PET-OMat-S (machine-learned potential) gives a (112̄0) slab of rhombohedral ZnSiSb₂ in R3m, no. 160 (film 10.7 angstroms in thickness) a surface energy γ of 0.39 J/m². PBE predicts that cristobalite-type BPO4 in I-4 has a cell parameter a of 4.439 Å and a lattice constant c of 6.711 Å. When it is measured, a = 4.332, c = 6.64 Å (high-cristobalite type, X-ray diffraction). EAM (force field) gives Al4Co in P-1 a mean atomic volume of 15.4 Å^3/atom. RPBE predicts that a neutral Ge self-interstitial (Geᵢ) in Ge (cell size N_atoms = 32) (remark: doubtful: the moment doesn't fit the electron count, so bands are partly filled on this k-mesh) has a total spin magnetic moment of the cell of 1.106 μB and a largest local spin magnetic moment μ_spin of 0.085 μB.